r2SCAN run on Os6Sc8SrBaSb2 (P4mm) finished: formation energy from the elements = -0.65 eV atom⁻¹
r2SCAN run on Cu17S8 (P-1) finished: formation energy from the elements = -0.15 eV atom⁻¹
r2SCAN run on orthorhombic-I ZrO2 (Pbca) finished: formation energy from the elements = -3.73 eV atom⁻¹ [experiment: ZrO2 (monoclinic, P21/c): formation enthalpy = -1100.6 kJ/mol (298 K)]
r2SCAN run on TiZrScAgTe6 (P312) finished: formation energy from the elements = -0.92 eV atom⁻¹
PBE0 run on Al7Lu7PbCaO24 (P1) finished: formation energy from the elements = -3.19 eV atom⁻¹
r2SCAN run on In2Ru4Ta3 (I4/mmm) finished: formation energy from the elements = -0.31 eV atom⁻¹
r2SCAN+rVV10 run on Cu2SiS3 (Cmc21) finished: formation energy from the elements = -0.55 eV atom⁻¹
r2SCAN run on ZrBeN2 (P3m1) finished: formation energy from the elements = -1.37 eV atom⁻¹
HSE06 run on Be2Si3CN4 (P21) finished: formation energy from the elements = -1.07 eV atom⁻¹
r2SCAN run on Rh2TlO4 (Fd-3m) finished: formation energy from the elements = -0.85 eV atom⁻¹
r2SCAN+rVV10 run on LiSn2O6H3 (Pnma) finished: formation energy from the elements = -1.67 eV atom⁻¹
revTPSS run on cubic Laves phase Ir2La finished: formation energy from the elements = -0.65 eV atom⁻¹
r2SCAN run on IrMoB (P63mc) finished: formation energy from the elements = -0.22 eV atom⁻¹
r2SCAN run on SnGe4O9 (C2) finished: formation energy from the elements = -1.69 eV atom⁻¹
r2SCAN+U run on Cs3Mo2O8 (C2/c) finished: formation energy from the elements = -2.01 eV atom⁻¹
r2SCAN+D4 run on TiAuTe4 (P21/m) finished: formation energy from the elements = -0.35 eV atom⁻¹
r2SCAN run on HfS (Fm-3m) finished: formation energy from the elements = -1.24 eV atom⁻¹
r2SCAN+rVV10 run on KSr2Nb3Ru8Sn5 (P4/mmm) finished: formation energy from the elements = -0.39 eV atom⁻¹
r2SCAN+rVV10 run on Y4O3(O2)3 (P2/m) finished: formation energy from the elements = -2.96 eV atom⁻¹
HSE06 run on ZnHfAs2 (P3m1) finished: formation energy from the elements = -0.61 eV atom⁻¹
r2SCAN run on TiLi5N3 (Pmm2), non-spin-polarized finished: formation energy from the elements = -0.89 eV atom⁻¹
r2SCAN+U run on Ir2Ni29O32 (Cm) finished: formation energy from the elements = -1.15 eV atom⁻¹
r2SCAN run on Re2Ca2LiCsO10 (Cmcm) finished: formation energy from the elements = -2.33 eV atom⁻¹
r2SCAN+U run on WCuBa2O6 (I4/mmm) finished: formation energy from the elements = -2.50 eV atom⁻¹